Calculated properties

With DFT-LDA, we obtain for cubic YIn3N4 (space group Pm-3m, #221) a DOS within ~0.4 eV of EF of 0.248 states/eV per atom.
With optPBE-vdW, we obtain for Ti-site Mn in tetragonal TiRh2Sn (space group I4/mmm, #139) (substituted fraction x = 1/8) a DOS within ~0.4 eV of EF of 0.571 states/eV per atom, a near-EF spin polarization of 5.04 %, a total spin moment ms of the cell of 4.406 μB and a maximum atom-resolved spin moment of 3.706 μB.
Calculations on monoclinic ScMnCo2C (space group P2/m, #10) with GGA-PBEsol yield a DOS within ~0.4 eV of EF of 0.767 states/eV per atom, a near-EF spin polarization of -44.18 % and a maximum atom-resolved spin moment of 1.099 μB.
Calculations on As substituting for Te (site 2 of 2) in Pt5Se6Te4 (space group P-3m1) (1 in 12) with DFT-LDA yield a DOS within ~0.4 eV of EF of 0.358 states/eV per atom.
Calculations on a neutral Ag-on-Ti antisite in TiRuAgAl (space group I-4m2) (36-atom cell) with HSE06 hybrid DFT yield a DOS within ~0.4 eV of EF of 0.324 states/eV per atom.
Calculations on a neutral Sc-on-Rh antisite defect in tetragonal ScRh2Si (space group I4/mmm, #139) (32 atoms/cell) with HSE06 hybrid DFT yield a DOS within ~0.4 eV of EF of 0.258 states/eV per atom.
Calculations on Zr4CO (space group Pnc2) with GGA-PBEsol yield a DOS within ~0.4 eV of EF of 0.746 states/eV per atom.
Calculations on trigonal Fe2Te (space group P-3m1, #164) with r2SCAN meta-GGA yield a DOS within ~0.4 eV of EF of 0.492 states/eV per atom, a near-EF spin polarization of -31.15 % and a maximum atom-resolved spin moment of 2.967 μB.
With r²SCAN+SOC, we obtain for Pt-site Cd in cubic PtCu3 (space group Pm-3m, #221) (substituted fraction x = 1/8) (remark: doubtful) a DOS within ~0.4 eV of EF of 0.337 states/eV per atom.
Calculations on a neutral Sn-on-Ta antisite in TaSnSSe3 (space group P3m1) (24-atom cell) with MVS yield a DOS within ~0.4 eV of EF of 0.211 states/eV per atom.
With GGA-PBEsol, we obtain for tetragonal Ta4N5 (space group I4/m, #87) a DOS within ~0.4 eV of EF of 0.192 states/eV per atom.
Calculations on NbCo (space group P63/mmc) with rev-vdW-DF2 yield a DOS within ~0.4 eV of EF of 1.210 states/eV per atom.